BaMo2O4(PO4)2 (P21/c, #14) by DFT (r2SCAN) => bulk over shear modulus 1.64, longitudinal sound speed 5.19 km/s, transverse sound speed 3.01 km/s, mean sound speed 3.34 km/s, Debye temperature 418 K, minimum lattice thermal conductivity 1.1 W/(m K)
KNiAl2(PO4)3·2H2O (C2/c, #15) by r²SCAN+U => bulk over shear modulus 2.08, longitudinal sound speed 6.94 km/s, transverse sound speed 3.76 km/s, mean sound speed 4.19 km/s, Debye temperature 563 K, minimum lattice thermal conductivity 1.6 W/(m K)